At the r²SCAN+rVV10 with HSE06 band edges level, a Sb-for-Se substitution in Ba2TeSe2 in I4/mmm (remark: further charges may be stable) shows a charge-state transition level (3+/+) referenced to the VBM of 0.24 eV, a charge-state transition level (3+/+) under the CBM of 1.73 eV, a charge-state transition level (+/0) referenced to the VBM of 0.56 eV, a charge-state transition level (+/0) under the CBM of 1.41 eV, a charge-state transition level (0/-) referenced to the VBM of 0.93 eV and a charge-state transition level (0/-) under the CBM of 1.04 eV. At the r²SCAN level, VIrSi(001) in Pnma (V-terminated, with Si beneath) shows a local magnetic moment of the topmost V atoms of 2.10 Bohr magnetons. At the r²SCAN+rVV10 with HSE06 band edges level, Rb vacancy in Rb2Zn2AsP in P-6m2 (in the growth that favours it most) shows a formation energy at the VBM for charge state 0 of 1.11 eV and a formation energy at the VBM for charge state -1 of 1.16 eV. At the r²SCAN level, CoZr2S4(40-1) in Cm (CoS2-terminated, with Co beneath, from the bulk band edges) shows an electron affinity of 4.0 eV. According to r²SCAN with HSE06 band edges, a Sc-on-Sb antisite in Ca2ScSbO6 in P2_1/c (Δμ at the growth limit of lowest defect ΔHf) (remark: further charges may be stable) has a formation energy at the VBM for charge state -1 of 4.51 eV and a formation energy at the VBM for charge state -2 of 6.01 eV. At the r²SCAN level, Nb3P(100) in I-4 (Nb-terminated, with P and Nb beneath) shows a work function φ of 3.8 eV. At the r²SCAN with HSE06 band edges level, a C-for-O substitution in vanadium(V) oxide (V2O5) in Cc (at (0.39, 0.24, 0.61), Wyckoff 4a) (remark: further charges may be stable) shows a ZPL position for hole capture by a center of charge +3 of 2.19 eV, a structural relaxation energy after a defect of charge +3 captures a hole of 0.91 eV, an avg. phonon energy (h⁺ capture at q = +3) of 102 meV, a lower bound on the HR factor for hole capture at charge +3 of 8.9, a classical activation barrier to radiationless hole capture at a centre of charge +3 of 0.45 eV and a vertical emission energy for radiative hole capture by the +3 state of 1.28 eV. According to r²SCAN, In3VO6(10-11) in R-3 (terminated by half a plane of O, with O and In beneath and, on the other side, terminated by half a plane of O, with In, O and InO2 beneath) has an average surface energy of the two slab faces of 1.26 J/m^2 and an average of the principal surface stresses (mean of both faces, tension positive) of 1.0 N/m. According to r²SCAN with HSE06 band edges, a F-site vacancy in niocalite Ca7NbSi4O17F has a no. of unpaired electrons for defect charge +1 of 0.00 and a no. of unpaired electrons for defect charge 0 of 1. According to HSE, ScCrN2(11-26) in R-3m (N-terminated, with ScCr beneath, from the bulk band edges) has an E_vac − E_VBM of 5.0 eV. According to r²SCAN with HSE06 band edges, a vanadium-site vacancy in zircon-type lutetium orthovanadate (remark: further charges may be stable) has a charge-state transition level (-/2-) referenced to the VBM of 3.72 eV, a charge-state transition level (-/2-) under the CBM of 0.76 eV, a charge-state transition level (2-/3-) referenced to the VBM of 3.83 eV, a charge-state transition level (2-/3-) under the CBM of 0.65 eV, a charge-state transition level (3-/4-) referenced to the VBM of 3.97 eV and a charge-state transition level (3-/4-) under the CBM of 0.51 eV. At the r²SCAN with HSE06 band edges level, interstitial O in BiScO3 in R3c (in the growth that favours it most) (remark: further charges may be stable) shows a formation energy at the VBM for charge state 0 of 2.19 eV, a formation energy at the VBM for charge state -1 of 4.08 eV and a formation energy at the VBM for charge state -2 of 5.30 eV.